Simulation summary

With HSE06, we obtain for one F atom replacing one O atom in a-InGaZnO₄ (mean over 3 sites with 2 In + 1 Ga + 1 Zn around the replaced O) (remark: a learned potential made the glass; not checked against measurements; some sites trap no further electrons; some of its traps are shallow in r2SCAN, and may ionise in a larger cell) a transition level below conduction band (+1/-1) of -0.68 eV.